PET-MAD-S 1.6 (machine-learned potential) run on ZrHf7Si8 [Pmmm] finished: energy of formation = -0.46 eV per atom
LDA run on Al4NP2As [R3m] (remark: doubtful: it includes the strain energy of another functional's geometry) finished: energy of formation = -0.56 eV per atom
PBE run on Al7P4As3 [Cm] (remark: doubtful: it includes the strain energy of another functional's geometry) finished: energy of formation = -0.59 eV per atom
MACE-MPA-0+D3(BJ) (machine-learned potential) run on Nb1 O6 Rb2 Ta1 [Pm] finished: energy of formation = -2.68 eV per atom